DFT results

Within r2SCAN meta-GGA, the neutral hydrogen interstitial in orthorhombic Mo$_{12}$Ir$_2$PtAl in Pmm2 (supercell size: 32 atoms, reference: pure elements) is found to have a defect formation energy of 0.40 eV. A neutral vacancy on the iridium sublattice (site 1 of 3) in tetragonal Y$_2$Ir$_4$GeSi$_3$ in P-4m2 (supercell size: 30 atoms, reference: pure elements) was studied in r2SCAN meta-GGA, where its defect formation energy equals 2.54 eV. Within r2SCAN+SOC, neutral palladium on the indium site in trigonal Pd$_2$Au$_3$In$_3$ in P31m (supercell size: 24 atoms, reference: pure elements) is found to have a defect formation energy of 0.51 eV. A neutral N-on-P antisite in V4CP2N in P-3m1 (32-atom cell, from the pure elements) was studied in r2SCAN+rVV10, where its defect formation energy equals 0.74 eV. A neutral vacancy on the oxygen sublattice (site 1 of 4) in monoclinic SnSi$_3$O$_8$ in C2 (supercell size: 24 atoms, reference: pure elements) was studied in r2SCAN meta-GGA (remark: doubtful), where its defect formation energy equals 5.41 eV. Within r2SCAN+D3(BJ), neutral tellurium on the tin site (site 2 of 2) in monoclinic SnPtS$_3$Te in Cm (supercell size: 24 atoms, reference: pure elements) is found to have a defect formation energy of 1.93 eV. A neutral vacancy on the aluminum sublattice in tetragonal Hf$_2$Ga$_2$Al in P4/mbm (supercell size: 40 atoms, reference: pure elements) was studied in PET-OMat-S (machine-learned potential), where its defect formation energy equals 1.70 eV. Neutral bromine on the lead site (site 2 of 2) in rhombohedral KNaPb$_2$Br$_6$ in R3 (supercell size: 30 atoms, reference: pure elements) was studied in DFT (PBEsol), where its defect formation energy equals 3.46 eV. A neutral In vacancy (site 2 of 5) in La2CuIn7 in P4mm (30-atom cell, from the pure elements) was studied in r2SCAN meta-GGA, where its defect formation energy equals -0.22 eV. A neutral vacancy on the oxygen sublattice (site 2 of 2) in orthorhombic ScVO$_3$ in Pnma (supercell size: 40 atoms, reference: pure elements) was studied in DFT (PBEsol), where its defect formation energy equals 5.53 eV. A neutral vacancy on the nickel sublattice (site 2 of 5) in tetragonal MoNi$_{14}$Ga in P4/mmm (supercell size: 32 atoms, reference: pure elements) was studied in r2SCAN meta-GGA, where its defect formation energy equals 1.19 eV. Within r2SCAN+SOC, a neutral B interstitial in Ba3Zn4Ge2 in C2/m (27-atom cell, from the pure elements) (remark: doubtful: it includes the strain energy of another functional's geometry) is found to have a defect formation energy of 1.86 eV. The point defect Va_Cl^× in RbLi2YCl6 in R-3 (40-atom host supercell, chemical potentials taken from the elemental phases) was studied in DFT (PBEsol), where its defect formation energy equals 4.50 eV. Within r2SCAN meta-GGA, a neutral Mn vacancy in MnO in R-3m (under -3.6% of biaxial strain in the (0001) plane, 28-atom cell, O-rich) (remark: doubtful: it includes the strain energy of another functional's geometry) is found to have a defect formation energy of -2.32 eV. A neutral vacancy on the bromine sublattice in a sheet of CdMn$_2$Br$_6$ (supercell size: 36 atoms, reference: pure elements) was studied in r2SCAN meta-GGA (remark: doubtful: it includes the strain energy of another functional's geometry), where its defect formation energy equals 3.92 eV. Within r2SCAN meta-GGA, the neutral nitrogen interstitial in tetragonal ZrPd$_{14}$Bi in P4/mmm (supercell size: 32 atoms, reference: pure elements) is found to have a defect formation energy of 1.79 eV.